DFT results

compound, symmetry, case, method, result
TlMn2S4, #10, -, r2SCAN+DMFT at 600 K with a fixed double counting, relative change in ρ at one-tenth of the assumed scattering rate 9 %; DMFT-calculated S²/ρ in the PM phase at 600 K 6.7 μW/(cm K²); electronic contribution to the thermal conductivity of the paramagnetic phase at 600 K (DMFT) 1.9 W/m·K
Fe3CoB4, Pm, "double counting: fixed, bands: r2scan, kelvin: 1200", r2SCAN+DMFT at 1200 K with a fixed double counting, relative change in ρ at one-tenth of the assumed scattering rate 19 %; DMFT-calculated S²/ρ in the PM phase at 1200 K 7.7 μW/(cm K²); electronic contribution to the thermal conductivity of the paramagnetic phase at 1200 K (DMFT) 16.8 W/m·K
Ta2Fe3Ga, P63/mmc, "j: 1.8, double counting: fixed, bands: r2scan, kelvin: 600", r2SCAN+DMFT at 600 K with J = 1.8 eV and a fixed double counting, relative change in ρ at one-tenth of the assumed scattering rate 0.00 %; DMFT-calculated S²/ρ in the PM phase at 600 K 0.0 μW/(cm K²); electronic contribution to the thermal conductivity of the paramagnetic phase at 600 K (DMFT) 9.3 W/m·K
MnFe4, Fmmm, -, r2SCAN+DMFT at 600 K with a fixed double counting, relative change in ρ at one-tenth of the assumed scattering rate 10 %; DMFT-calculated S²/ρ in the PM phase at 600 K 0.0 μW/(cm K²); electronic contribution to the thermal conductivity of the paramagnetic phase at 600 K (DMFT) 18.8 W/m·K
Nd2Mn3FeSi4, #115, -, r2SCAN+DMFT at 600 K with a fixed double counting, relative change in ρ at one-tenth of the assumed scattering rate 2 %; DMFT-calculated S²/ρ in the PM phase at 600 K 0.0 μW/(cm K²); electron thermal conductivity at 600 K from dynamical mean-field theory 6.36 W/m·K
VFe4Co, #123, -, r2SCAN+DMFT at 600 K with a fixed double counting, relative change in ρ at one-tenth of the assumed scattering rate 7 %; DMFT-calculated S²/ρ in the PM phase at 600 K 0.5 μW/(cm K²); electronic contribution to the thermal conductivity of the paramagnetic phase at 600 K (DMFT) 14.7 W/m·K
Mn2CoGa, #44, -, r2SCAN+DMFT at 600 K with a fixed double counting, relative change in ρ at one-tenth of the assumed scattering rate 2 %; DMFT-calculated S²/ρ in the PM phase at 600 K 0.1 μW/(cm K²); electronic contribution to the thermal conductivity of the paramagnetic phase at 600 K (DMFT) 8.1 W/m·K
Mn3Co4Si, I4/mmm, "j: 0.3, double counting: fixed, bands: r2scan, kelvin: 600", r2SCAN+DMFT at 600 K with J = 0.3 eV and a fixed double counting, relative change in ρ at one-tenth of the assumed scattering rate 40 %; electronic contribution to the thermal conductivity of the paramagnetic phase at 600 K (DMFT) 23.2 W/m·K
FeNi4, #87, -, r2SCAN+DMFT at 600 K with a fixed double counting, relative change in ρ at one-tenth of the assumed scattering rate 15 %; DMFT-calculated S²/ρ in the PM phase at 600 K 11.2 μW/(cm K²); electronic contribution to the thermal conductivity of the paramagnetic phase at 600 K (DMFT) 21.2 W/m·K
W6Fe6C, Fd-3m, -, r2SCAN+DMFT at 600 K with a fixed double counting, relative change in ρ at one-tenth of the assumed scattering rate 41 %; electronic contribution to the thermal conductivity of the paramagnetic phase at 600 K (DMFT) 18.9 W/m·K
Sc5TiN6, #12, -, r2SCAN+DMFT at 600 K, relative change in ρ at one-tenth of the assumed scattering rate 89 %
CoOs, #51, -, r2SCAN+DMFT at 600 K with a fixed double counting, relative change in ρ at one-tenth of the assumed scattering rate 79 %
Dy2Fe15Co2C, #12, -, r2SCAN+DMFT at 600 K with a fixed double counting, relative change in ρ at one-tenth of the assumed scattering rate 6 %; electronic contribution to the thermal conductivity of the paramagnetic phase at 600 K (DMFT) 14.0 W/m·K
B20 manganese silicide, -, "j: 1.1, double counting: fixed, bands: r2scan, kelvin: 600", r2SCAN+DMFT at 600 K with J = 1.1 eV and a fixed double counting, relative change in ρ at one-tenth of the assumed scattering rate 5 %; electronic contribution to the thermal conductivity of the paramagnetic phase at 600 K (DMFT) 6.5 W/m·K
Fe15GaGe4, P4/mmm, -, r2SCAN+DMFT at 600 K with a fixed double counting, relative change in ρ at one-tenth of the assumed scattering rate 6 %; DMFT-calculated S²/ρ in the PM phase at 600 K 0.2 μW/(cm K²); electronic contribution to the thermal conductivity of the paramagnetic phase at 600 K (DMFT) 12.1 W/m·K
Mn3CoSi, #198, "double counting: fixed, bands: r2scan, kelvin: 600", r2SCAN+DMFT at 600 K with a fixed double counting, relative change in ρ at one-tenth of the assumed scattering rate 5 %; DMFT-calculated S²/ρ in the PM phase at 600 K 0.0 μW/(cm K²); electronic contribution to the thermal conductivity of the paramagnetic phase at 600 K (DMFT) 11.6 W/m·K
MnCo5Ga6, #71, -, r2SCAN+DMFT at 600 K with a fixed double counting, relative change in ρ at one-tenth of the assumed scattering rate 30 %; electronic contribution to the thermal conductivity of the paramagnetic phase at 600 K (DMFT) 12.6 W/m·K
ZrFeSi, #62, -, r2SCAN+DMFT at 600 K with a fixed double counting, relative change in ρ at one-tenth of the assumed scattering rate 19 %; DMFT-calculated S²/ρ in the PM phase at 600 K 0.1 μW/(cm K²); electronic contribution to the thermal conductivity of the paramagnetic phase at 600 K (DMFT) 9.4 W/m·K
diiron silicide (Fe2Si), #164, "j: 1.3, double counting: fixed, bands: r2scan, kelvin: 600", r2SCAN+DMFT at 600 K with J = 1.3 eV and a fixed double counting, relative change in ρ at one-tenth of the assumed scattering rate 4 %; DMFT-calculated S²/ρ in the PM phase at 600 K 0.4 μW/(cm K²); electronic contribution to the thermal conductivity of the paramagnetic phase at 600 K (DMFT) 6.0 W/m·K
NdFe2P2, #139, -, r2SCAN+DMFT at 600 K with a fixed double counting, relative change in ρ at one-tenth of the assumed scattering rate 79 %
Gd2Mn2C3, #12, "double counting: fixed, bands: pbesol, kelvin: 600", PBEsol+DMFT at 600 K with a fixed double counting, relative change in ρ at one-tenth of the assumed scattering rate 68 %
FeCo5Ga4, #123, "u: 6.9, double counting: fixed, bands: r2scan, kelvin: 600", r2SCAN+DMFT at 600 K with U = 6.9 eV and a fixed double counting, relative change in ρ at one-tenth of the assumed scattering rate 43 %; DMFT-calculated S²/ρ in the PM phase at 600 K 3.4 μW/(cm K²); electronic contribution to the thermal conductivity of the paramagnetic phase at 600 K (DMFT) 15.2 W/m·K
Sc2Fe3Ga, R-3m, -, r2SCAN+DMFT at 600 K with a fixed double counting, relative change in ρ at one-tenth of the assumed scattering rate 16 %; DMFT-calculated S²/ρ in the PM phase at 600 K 0.1 μW/(cm K²); electronic contribution to the thermal conductivity of the paramagnetic phase at 600 K (DMFT) 14.4 W/m·K
MnCo3Ge2, #164, "j: 0.2, double counting: fixed, bands: r2scan, kelvin: 600", r2SCAN+DMFT at 600 K with J = 0.2 eV and a fixed double counting, relative change in ρ at one-tenth of the assumed scattering rate 29 %; electronic contribution to the thermal conductivity of the paramagnetic phase at 600 K (DMFT) 13.6 W/m·K
Mn3Ni9Ga4, #123, -, r2SCAN+DMFT at 600 K with a fixed double counting, relative change in ρ at one-tenth of the assumed scattering rate 23 %; DMFT-calculated S²/ρ in the PM phase at 600 K 0.0 μW/(cm K²); electronic contribution to the thermal conductivity of the paramagnetic phase at 600 K (DMFT) 13.6 W/m·K
InIrO4, #13, "double counting: following, bands: r2scan, kelvin: 600", r2SCAN+DMFT at 600 K, relative change in ρ at one-tenth of the assumed scattering rate 45 %; electronic contribution to the thermal conductivity of the paramagnetic phase at 600 K (DMFT) 6.6 W/m·K
Nb6Co16Ge7, Fm-3m, -, r2SCAN+DMFT at 600 K with a fixed double counting, relative change in ρ at one-tenth of the assumed scattering rate 51 %
Fe6Ga2Al, C2/m, -, r2SCAN+DMFT at 600 K with a fixed double counting, relative change in ρ at one-tenth of the assumed scattering rate 3 %; electron thermal conductivity at 600 K from dynamical mean-field theory 10.1 W/m·K
MnCu, #123, -, r2SCAN+DMFT at 600 K with a fixed double counting, relative change in ρ at one-tenth of the assumed scattering rate 5 %; DMFT-calculated S²/ρ in the PM phase at 600 K 2.2 μW/(cm K²); electron thermal conductivity at 600 K from dynamical mean-field theory 10.97 W/m·K
Gd4Co3Ga16, #123, -, r2SCAN+DMFT at 600 K with a fixed double counting, relative change in ρ at one-tenth of the assumed scattering rate 88 %
MnCoGa, #107, -, r2SCAN+DMFT at 600 K with a fixed double counting, relative change in ρ at one-tenth of the assumed scattering rate 8 %; DMFT-calculated S²/ρ in the PM phase at 600 K 1.5 μW/(cm K²); electronic contribution to the thermal conductivity of the paramagnetic phase at 600 K (DMFT) 8.1 W/m·K
Fe3Mo5N8, #12, "double counting: fixed, bands: r2scan, kelvin: 600", r2SCAN+DMFT at 600 K with a fixed double counting, relative change in ρ at one-tenth of the assumed scattering rate 14 %; DMFT-calculated S²/ρ in the PM phase at 600 K 0.3 μW/(cm K²); electronic contribution to the thermal conductivity of the paramagnetic phase at 600 K (DMFT) 6.6 W/m·K